reduced-density amorphous InGaZnO₄ (ρ = 4.75 g cm⁻³), O atom (bonded to 1 In, 1 Ga and 1 Zn; 3.45 Å from the defect) at an O vacancy (charge 0; the missing O was bonded to 1 In, 1 Ga and 2 Zn; nearest metals Zn at 2.1 Å, Ga at 2.2 Å, In at 2.3 Å, Zn at 2.4 Å and Zn at 3.0 Å) by r²SCAN (remark: not checked against measurements; a learned potential made the glass; with the core hole its sign may differ) => initial-state chemical shift of the O 1s binding energy from its mean in the defect-free film -0.51 eV, initial-state O 1s core-level binding energy shift relative to the same atom in the defect-free structure -0.36 eV
amorphous In-Ga mixed oxide with a molar In-to-Ga ratio of 1:1, O atom (bonded to 3 In and 1 Ga; 3.31 Å from the defect) at an O vacancy holding two H (charge 0; as two H on metals; the missing O was bonded to 1 In and 2 Ga; nearest metals Ga at 1.9 Å, Ga at 2.0 Å, In at 2.2 Å, In at 3.2 Å and Ga at 3.2 Å) by r²SCAN (remark: not checked against measurements; a learned potential made the glass; with the core hole its sign may differ) => initial-state chemical shift of the O 1s binding energy from its mean in the defect-free film 0.35 eV, initial-state O 1s core-level binding energy shift relative to the same atom in the defect-free structure 0.07 eV
amorphous In-Ga-Zn-O (In:Ga:Zn = 3:1:1), O atom (bonded to 3 In; 2.72 Å from the defect) at interstitial H (charge -1; as H on metal; nearest metals In at 2.0 Å, In at 2.0 Å, In at 2.8 Å, In at 2.9 Å and In at 3.0 Å) by r²SCAN (remark: not checked against measurements; a learned potential made the glass; usually not the lowest form at this charge; includes a lasting rearrangement of the glass; without the cell's charged background, about 0.2 eV higher per unit of positive charge; with the core hole its sign may differ) => initial-state chemical shift of the O 1s binding energy from its mean in the defect-free film -0.68 eV, initial-state O 1s core-level binding energy shift relative to the same atom in the defect-free structure -0.01 eV
amorphous In-Ga oxide (In:Ga = 3:1), O atom (bonded to 4 In; 2.20 Å from the defect) at interstitial H (charge -1; as H on metal; nearest metals In at 1.8 Å, In at 2.2 Å, In at 2.5 Å, In at 3.0 Å and In at 3.1 Å) by r²SCAN (remark: not checked against measurements; a learned potential made the glass; usually not the lowest form at this charge; without the cell's charged background, about 0.2 eV higher per unit of positive charge; with the core hole its sign may differ) => initial-state chemical shift of the O 1s binding energy from its mean in the defect-free film -0.03 eV, initial-state O 1s core-level binding energy shift relative to the same atom in the defect-free structure -0.14 eV
amorphous In-Ga-Zn oxide (In:Ga:Zn = 3:1:2), O atom (bonded to 1 Ga and 3 Zn; 3.95 Å from the defect) at interstitial H (charge -1; as a hydroxyl; nearest metals Zn at 2.3 Å, Zn at 2.5 Å, In at 2.6 Å, In at 2.6 Å and In at 2.9 Å) by r²SCAN (remark: not checked against measurements; a learned potential made the glass; it may ionize in a larger cell; metals trap two of the electrons, and in HSE06 such forms are almost never as stable as charge +1; without the cell's charged background, about 0.2 eV higher per unit of positive charge; with the core hole its sign may differ) => initial-state chemical shift of the O 1s binding energy from its mean in the defect-free film 0.64 eV, initial-state O 1s core-level binding energy shift relative to the same atom in the defect-free structure 0.10 eV
amorphous Ga-Zn oxide (Ga:Zn = 1:1), O atom (bonded to 1 Ga and 2 Zn; 3.14 Å from the defect) at an O vacancy (charge +2; the missing O was bonded to 2 Ga and 2 Zn; nearest metals Ga at 2.5 Å, Zn at 2.6 Å, Zn at 3.0 Å, Ga at 3.1 Å and Zn at 3.1 Å) by r²SCAN (remark: not checked against measurements; a learned potential made the glass; without the cell's charged background, about 0.2 eV higher per unit of positive charge; with the core hole its sign may differ) => initial-state chemical shift of the O 1s binding energy from its mean in the defect-free film -0.43 eV, initial-state O 1s core-level binding energy shift relative to the same atom in the defect-free structure -0.06 eV
amorphous In-Ga-Zn-O (In:Ga:Zn = 2:2:1), O atom (neighbours Ga at 1.86 Å (which has 4 O), Zn at 1.95 Å (4 O), Zn at 1.97 Å (4 O)), defect-free, melt-quenched sample 5 by r²SCAN (remark: not checked against measurements; a learned potential made the glass) => initial-state chemical shift of the O 1s binding energy from its mean in the defect-free film -0.18 eV
amorphous In-Ga-Zn oxide (In:Ga:Zn = 1:1:4), O atom (bonded to 4 Zn; to 3 Zn without the defect; 3.12 Å from the defect) at an O vacancy holding two H (charge +2; as one H on metal and a hydroxyl; the missing O was bonded to 4 Zn; nearest metals Zn at 2.0 Å, Zn at 2.3 Å, Zn at 2.3 Å, Zn at 2.3 Å and Zn at 3.5 Å) by r²SCAN (remark: not checked against measurements; a learned potential made the glass; without the cell's charged background, about 0.2 eV higher per unit of positive charge; with the core hole its sign may differ) => initial-state chemical shift of the O 1s binding energy from its mean in the defect-free film 0.04 eV, initial-state O 1s core-level binding energy shift relative to the same atom in the defect-free structure 0.33 eV
amorphous In-Ga-Zn-O (In:Ga:Zn = 1:3:2), O atom (bonded to 1 In and 2 Ga; 1.89 Å from the defect) at interstitial H (charge -1; as a hydroxyl; nearest metals Zn at 2.6 Å, Ga at 2.6 Å, Ga at 2.7 Å, In at 3.3 Å and In at 3.3 Å) by r²SCAN (remark: not checked against measurements; a learned potential made the glass; metals trap two of the electrons, and in HSE06 such forms are almost never as stable as charge +1; without the cell's charged background, about 0.2 eV higher per unit of positive charge; with the core hole its sign may differ) => initial-state chemical shift of the O 1s binding energy from its mean in the defect-free film 0.01 eV, initial-state O 1s core-level binding energy shift relative to the same atom in the defect-free structure 0.34 eV
amorphous In-Ga-Zn-O (In:Ga:Zn = 10:1:1), O atom (bonded to 3 In; 3.29 Å from the defect) at an O vacancy (charge +2; the missing O was bonded to 4 In; nearest metals In at 2.1 Å, In at 2.3 Å, In at 2.7 Å, In at 2.9 Å and In at 3.2 Å) by r²SCAN (remark: not checked against measurements; a learned potential made the glass; without the cell's charged background, about 0.2 eV higher per unit of positive charge; with the core hole its sign may differ) => initial-state chemical shift of the O 1s binding energy from its mean in the defect-free film -0.15 eV, initial-state O 1s core-level binding energy shift relative to the same atom in the defect-free structure -0.05 eV
amorphous In-Ga-Zn-O (In:Ga:Zn = 1:2:1), O atom (bonded to 2 Ga and 1 Zn; 2.72 Å from the defect) at an O vacancy holding one H (charge +1; as H on metal; the missing O was bonded to 1 In, 1 Ga and 1 Zn; nearest metals Ga at 1.8 Å, In at 2.1 Å, Zn at 2.5 Å, Ga at 2.8 Å and Zn at 3.4 Å) by r²SCAN (remark: not checked against measurements; a learned potential made the glass; without the cell's charged background, about 0.2 eV higher per unit of positive charge; with the core hole its sign may differ) => initial-state chemical shift of the O 1s binding energy from its mean in the defect-free film 0.11 eV, initial-state O 1s core-level binding energy shift relative to the same atom in the defect-free structure 0.29 eV
amorphous In-Ga-Zn oxide (In:Ga:Zn = 1:1:2), O atom (bonded to 2 In and 2 Zn; 3.44 Å from the defect) at an O vacancy holding one H (charge -1; as H on metal; the missing O was bonded to 2 In and 2 Zn; nearest metals In at 1.7 Å, Zn at 1.9 Å, Zn at 2.0 Å, Zn at 2.6 Å and Zn at 3.3 Å) by r²SCAN (remark: not checked against measurements; a learned potential made the glass; it may ionize in a larger cell; metals trap two of the electrons, and in HSE06 such forms are almost never as stable as charge +1; includes a lasting rearrangement of the glass; without the cell's charged background, about 0.2 eV higher per unit of positive charge; with the core hole its sign may differ) => initial-state chemical shift of the O 1s binding energy from its mean in the defect-free film 0.21 eV, initial-state O 1s core-level binding energy shift relative to the same atom in the defect-free structure -0.18 eV
amorphous In-Ga oxide (In:Ga = 1:5), O atom (bonded to 1 In and 2 Ga; 3.04 Å from the defect) at an O vacancy (charge +2; the missing O was bonded to 3 Ga; nearest metals Ga at 2.1 Å, Ga at 2.6 Å, Ga at 2.7 Å, Ga at 3.1 Å and Ga at 3.4 Å) by r²SCAN (remark: not checked against measurements; a learned potential made the glass; includes a lasting rearrangement of the glass; without the cell's charged background, about 0.2 eV higher per unit of positive charge; with the core hole its sign may differ) => initial-state chemical shift of the O 1s binding energy from its mean in the defect-free film -0.39 eV, initial-state O 1s core-level binding energy shift relative to the same atom in the defect-free structure -0.14 eV
amorphous In-Zn mixed oxide with a molar In-to-Zn ratio of 1:1, O atom (bonded to 4 In; 3.38 Å from the defect) at interstitial H (charge +1; as a hydroxyl; nearest metals In at 2.6 Å, Zn at 2.6 Å, In at 2.7 Å, In at 2.9 Å and In at 3.0 Å) by r²SCAN (remark: not checked against measurements; a learned potential made the glass; includes a lasting rearrangement of the glass; without the cell's charged background, about 0.2 eV higher per unit of positive charge; with the core hole its sign may differ) => initial-state chemical shift of the O 1s binding energy from its mean in the defect-free film 0.43 eV, initial-state O 1s core-level binding energy shift relative to the same atom in the defect-free structure -0.11 eV
amorphous Ga-Zn mixed oxide with a molar Ga-to-Zn ratio of 1:2, O atom (bonded to 4 Zn; 3.19 Å from the defect) at an O vacancy holding two H (charge +2; as one H on metal and a hydroxyl; the missing O was bonded to 1 Ga and 3 Zn; nearest metals Ga at 1.9 Å, Zn at 1.9 Å, Zn at 2.1 Å, Zn at 2.8 Å and Zn at 3.3 Å) by r²SCAN (remark: not checked against measurements; a learned potential made the glass; without the cell's charged background, about 0.2 eV higher per unit of positive charge; with the core hole its sign may differ) => initial-state chemical shift of the O 1s binding energy from its mean in the defect-free film -0.11 eV, initial-state O 1s core-level binding energy shift relative to the same atom in the defect-free structure 0.07 eV
amorphous In-Ga-Zn-O (In:Ga:Zn = 3:2:1), O atom (bonded to 1 In and 2 Ga; 3.34 Å from the defect) at an O vacancy holding one H (charge -1; as H on metal; the missing O was bonded to 2 In and 2 Ga; nearest metals Ga at 2.0 Å, In at 2.1 Å, In at 2.2 Å, Ga at 2.2 Å and In at 3.5 Å) by r²SCAN (remark: not checked against measurements; a learned potential made the glass; metals trap two of the electrons, and in HSE06 such forms are almost never as stable as charge +1; without the cell's charged background, about 0.2 eV higher per unit of positive charge; with the core hole its sign may differ) => initial-state chemical shift of the O 1s binding energy from its mean in the defect-free film -0.06 eV, initial-state O 1s core-level binding energy shift relative to the same atom in the defect-free structure 0.10 eV